DFT-PBEsol predicts that AuCu3 (P4/nmm) has a lowest optical-branch frequency at the BZ center (negative for an imaginary mode) of 61.33 cm^-1, a reflectance at 589 nm of 69.56 %, a k (589 nm) of 3.440 and a k (193 nm) of 1.522. MACE-MPA-0 (machine-learned potential) predicts that CrFe2Rh (I-4m2) has a lowest optical-branch frequency at the BZ center (negative for an imaginary mode) of 142.7 cm^-1. SevenNet-0 (machine-learned potential) gives Mg2ScTiIr2Zn2 (P-4m2) a lowest optical-branch frequency at the BZ center (negative for an imaginary mode) of -28.24 cm^-1. MACE-MPA-0 (machine-learned potential) gives Ti7Sn (I4/mmm) a lowest optical-branch frequency at the BZ center (negative for an imaginary mode) of 45.45 cm^-1. EAM (force field) predicts that ZrTiCo2 (Fm-3m) has a lowest optical-branch frequency at the BZ center (negative for an imaginary mode) of 183.4 cm^-1. DFT-PBEsol gives CoPtCu3Al3 (P4mm) a lowest optical-branch frequency at the BZ center (negative for an imaginary mode) of 89.89 cm^-1. DFT-r2SCAN gives VCo2Pb (Fm-3m) a lowest optical-branch frequency at the BZ center (negative for an imaginary mode) of 168.9 cm^-1. PET-OMat-S (machine-learned potential) gives Ta5CoSi2 (P-4m2) a lowest optical-branch frequency at the BZ center (negative for an imaginary mode) of 88.01 cm^-1. DFT-PBEsol predicts that Cd5OSe4 (I-4m2) has a lowest optical-branch frequency at the BZ center (negative for an imaginary mode) of 23.52 cm^-1. DFT-PBEsol predicts that wurtzite AlAs (P63mc) (-1% uniaxial strain along [0001]) has a lowest optical-branch frequency at the BZ center (negative for an imaginary mode) of 65.40 cm^-1, an average ε_∞ of 9.502 and a n_avg (long-wavelength limit, mean over directions) of 3.083. As measured, unstrained AlAs (sphalerite, F-43m) has a refractive index of 3.2 (at 540 nm). As measured, unstrained AlAs (zincblende, F-43m) has an electronic permittivity of 8.16. rVV10 predicts that C5H3Br2N (Fmm2) has a lowest optical-branch frequency at the BZ center (negative for an imaginary mode) of 33.43 cm^-1. DFT-r2SCAN gives ZnIn2GeAs4 (I-42m) a lowest optical-branch frequency at the BZ center (negative for an imaginary mode) of 61.61 cm^-1. PET-OMat-S (machine-learned potential) gives Co2PtPd (Pmmm) a lowest optical-branch frequency at the BZ center (negative for an imaginary mode) of 91.18 cm^-1. SevenNet-l3i5 (machine-learned potential) predicts that ZrTi2WC4 (C2/m) has a lowest optical-branch frequency at the BZ center (negative for an imaginary mode) of 105.7 cm^-1. SevenNet-l3i5 (machine-learned potential) gives CuAgGaBO4 (I-4) a lowest optical-branch frequency at the BZ center (negative for an imaginary mode) of -42.85 cm^-1. PET-OMAD-S (machine-learned potential) gives AlAsS2 (P2/c) a lowest optical-branch frequency at the BZ center (negative for an imaginary mode) of -123.1 cm^-1. PET-MAD-S 1.6 (machine-learned potential) gives KMg2F5 (Immm) a lowest optical-branch frequency at the BZ center (negative for an imaginary mode) of 86.49 cm^-1. DFT-PBEsol gives K2Ta2Se3S (P3m1) a lowest optical-branch frequency at the BZ center (negative for an imaginary mode) of 35.64 cm^-1. N12 gives MnGe4Te5 (I4) (remark: not the ground state) a lowest optical-branch frequency at the BZ center (negative for an imaginary mode) of -25.06 cm^-1. DFT-PBEsol gives Mn2NiSn3 (Cmmm) a lowest optical-branch frequency at the BZ center (negative for an imaginary mode) of 94.23 cm^-1. DFT-PBEsol predicts that Al5PAs2Sb2 (I-4m2) has a lowest optical-branch frequency at the BZ center (negative for an imaginary mode) of 54.22 cm^-1. DFT (LDA) predicts that CaIn3 (Pm-3m) has a lowest optical-branch frequency at the BZ center (negative for an imaginary mode) of 77.96 cm^-1. PET-OMAD-S (machine-learned potential) gives Zr2NbSb (Ama2) a lowest optical-branch frequency at the BZ center (negative for an imaginary mode) of 88.94 cm^-1. SevenNet-l3i5 (machine-learned potential) gives Ga7AlP4Sb4 (R3m) a lowest optical-branch frequency at the BZ center (negative for an imaginary mode) of 26.60 cm^-1. PET-OMAD-S (machine-learned potential) predicts that Cu3AgGa5 (I-4m2) has a lowest optical-branch frequency at the BZ center (negative for an imaginary mode) of 56.82 cm^-1. DFT-PBEsol predicts that MnGaAl2 (I4/mmm) has a lowest optical-branch frequency at the BZ center (negative for an imaginary mode) of 173.9 cm^-1. DFT-PBEsol predicts that Cs2PtC6N6 (P-31m) has a lowest optical-branch frequency at the BZ center (negative for an imaginary mode) of 10.34 cm^-1, an average ε_∞ of 2.239, a n_avg (long-wavelength limit, mean over directions) of 1.496 and a Δn (n_e − n_o) of 0.006. Experiment gives Cs2PtC6N6 (phase not stated) a refractive index of 1.56 (single crystal, least principal value). PET-OMat-S (machine-learned potential) gives SnSi5 (R32) a lowest optical-branch frequency at the BZ center (negative for an imaginary mode) of 68.09 cm^-1. DFT-PBEsol predicts that Ca2YO3 (P-3m1) has a lowest optical-branch frequency at the BZ center (negative for an imaginary mode) of 145.5 cm^-1. SevenNet-l3i5 (machine-learned potential) predicts that AuCuFe2O4 (P-6m2) has a lowest optical-branch frequency at the BZ center (negative for an imaginary mode) of 47.62 cm^-1. MACE-MPA-0 (machine-learned potential) gives TaNbRu2Co4 (Pmm2) a lowest optical-branch frequency at the BZ center (negative for an imaginary mode) of 102.0 cm^-1. PET-MAD-S 1.6 (machine-learned potential) predicts that Sn2Cd2SeTe3 (C2/m) has a lowest optical-branch frequency at the BZ center (negative for an imaginary mode) of -38.09 cm^-1.